Calculated properties

Q: What does DD-RSH-CAM give for a Ru-for-Mg substitution (Ru_Mg) in cubic MgZn7Se8 (F-43m) (atomically ordered alloy)?
A: The nearest-neighbour distance dNN of Ru (neighbour: Se), charge -1 is 2.52 Å and the Ru dopant offset from the lattice site at q = -1 is 0.01 Å.